Simulation summary

Within r²SCAN+D3(BJ), PtSTe [Cm, no. 8] is found to have a Debye temperature (elastic) of 220.9 K.

PbSn3Te2Se2 [Cmmm] was studied in r2SCAN, where its Debye temperature (elastic) equals 221.2 K.

AgLi2FrS2 [C2/m, no. 12] was studied in PET-MAD-S 1.6 (machine-learned potential), where its Debye temperature (elastic) equals 120.8 K.

Within PBEsol, PdIrHf2 [Cmcm, no. 63] is found to have a Debye temperature (elastic) of 222.6 K.

Within SevenNet-0 (machine-learned potential), Rh2CoSeS3 [R-3m, no. 166] is found to have a Debye temperature (elastic) of 252.6 K.

Within PBEsol, Mg3RhGa2 [Immm] is found to have a Debye temperature (elastic) of 290.7 K.

Sn2MgBa2 [C2/m, no. 12] was studied in PET-OMat-S (machine-learned potential), where its Debye temperature (elastic) equals 195.7 K.

Within PBEsol, ordered Ga0.6Al0.4As0.4Sb0.6 [I-4m2, no. 119] is found to have a Debye temperature (elastic) of 290.8 K.

Cd3Zn3S4Se2 [P1, no. 1] was studied in PET-OMat-S (machine-learned potential), where its Debye temperature (elastic) equals 250.8 K.

BaGaAlTe4 [P4/nbm] was studied in PBEsol, where its Debye temperature (elastic) equals 168.0 K.

Within PBEsol, ordered In0.5Al0.5As0.25Sb0.75 [P1, no. 1] is found to have a Debye temperature (elastic) of 242.8 K.

Within MACE-MPA-0 (machine-learned potential), Sc3Au2Al2Zn2 [Cm] is found to have a Debye temperature (elastic) of 310.5 K.